Calculated properties

[LAK on r2SCAN+rVV10 geometries] zirconium-doped 2H-WS2 (P63/mmc) at a doping level of 7.7×10²⁰ atoms/cm³ (4.17% W-site substitution), layered bulk, neutral dopants in a periodic supercell, undoped r2SCAN+rVV10 lattice parameters, without SOC (remark: not checked against measurements; its carriers just fill a band of the ordered array, and might be free in a random alloy): theoretical change in the gap between the host-like VBM and CBM on doping = -0.099 eV
[TASK on r2SCAN geometries] InGaZnO4 (R3m) with Ce on 11.1% of the In sites (1.4×10²¹ cm⁻³), crystal with Ga and Zn in separate layers, periodic array of neutral dopants, at the undoped r2SCAN lattice, no spin-orbit coupling (remark: the same calculation in HSE06 missed its lab check; dopant states pin the Fermi level, so the carrier count is an estimate): theoretical change in the gap between the host-like VBM and CBM on doping = 0.141 eV
[r2SCAN meta-GGA] ZnTe (F-43m) with Na on 6.25% of the Zn sites (1.1×10²¹ cm⁻³), periodic array of neutral dopants, at the undoped r2SCAN+rVV10 lattice, no spin-orbit coupling (remark: the same calculation in HSE06 missed its lab check): theoretical change in the gap between the host-like VBM and CBM on doping = 0.044 eV
[r2SCAN on r2SCAN+rVV10 geometries] 2H-MoTe2 (P63/mmc) with F on 2.08% of the Te sites (5.4×10²⁰ cm⁻³), bulk layered crystal, periodic array of neutral dopants, at the undoped r2SCAN+rVV10 lattice, site symmetry m, no spin-orbit coupling (remark: not checked against measurements; another form is close in energy, and other methods may prefer it; other states lie between the host-like edges): theoretical change in the gap between the host-like VBM and CBM on doping = 0.013 eV
[HSE06 on r2SCAN geometries] Ti-doped ZnO (P63mc, 6.25% of Zn sites substituted, 2.6×10²¹ cm⁻³), neutral dopant superlattice, lattice fixed at the undoped r2SCAN value, C_s site, without SOC (remark: this method missed its lab check; another form is close in energy, and other methods may prefer it): theoretical change in the gap between the host-like VBM and CBM on doping = -0.187 eV
[TASK on r2SCAN geometries] P-4m2 Si3Ge with 1.9×10²⁰ Sb atoms/cm³ occupying 0.521% of the Si positions, ordered alloy, periodic neutral dopants, site beside 2 Si and 2 Ge, undoped r2SCAN lattice, site symmetry mm2, no SOC (remark: the same calculation in HSE06 missed its lab check; another form is close in energy, and other methods may prefer it): theoretical change in the gap between the host-like VBM and CBM on doping = -0.022 eV
[HSE06 on r2SCAN geometries] Si-substituted AlAs (F-43m, Al-site dopant fraction 6.25%, dopant concentration 1.4×10²¹ cm⁻³), periodic neutral impurities, r2SCAN lattice of the undoped host, spin-orbit coupling neglected (remark: this method missed its lab check): theoretical change in the gap between the host-like VBM and CBM on doping = -0.066 eV
[r2SCAN meta-GGA] S-substituted In2O3 (Ia-3, 2.08% of O atoms replaced, dopant density 9.5×10²⁰ cm⁻³), periodic neutral impurities, r2SCAN lattice of the undoped host, spin-orbit coupling neglected (remark: the same calculation in HSE06 missed its lab check; other states lie between the host-like edges): theoretical change in the gap between the host-like VBM and CBM on doping = 0.105 eV
[r2SCAN meta-GGA] P-4m2 Si3Ge with 1.9×10²⁰ Te atoms/cm³ occupying 0.521% of the Si positions, ordered alloy, periodic neutral dopants, site beside 2 Si and 2 Ge, undoped r2SCAN lattice, site symmetry mm2, no SOC (remark: the same calculation in HSE06 missed its lab check; another form is close in energy, and other methods may prefer it): theoretical change in the gap between the host-like VBM and CBM on doping = -0.020 eV
[r2SCAN meta-GGA] Be-substituted AlAs (F-43m, Al-site dopant fraction 6.25%, dopant concentration 1.4×10²¹ cm⁻³), periodic neutral impurities, r2SCAN lattice of the undoped host, spin-orbit coupling neglected (remark: the same calculation in HSE06 missed its lab check): theoretical change in the gap between the host-like VBM and CBM on doping = -0.017 eV
[TASK on r2SCAN geometries] GaSb (F-43m) with C on 6.25% of the Sb sites (1.1×10²¹ cm⁻³), periodic array of neutral dopants, at the undoped r2SCAN+rVV10 lattice, no spin-orbit coupling (remark: the same calculation in HSE06 missed its lab check): theoretical change in the gap between the host-like VBM and CBM on doping = -0.494 eV
[TASK on r2SCAN geometries] C-substituted BAs (F-43m, B-site dopant fraction 3.12%, dopant concentration 1.1×10²¹ cm⁻³), periodic neutral impurities, r2SCAN lattice of the undoped host, spin-orbit coupling neglected (remark: the same calculation in HSE06 missed its lab check; its carriers are neither clearly free nor bound): theoretical change in the gap between the host-like VBM and CBM on doping = -0.072 eV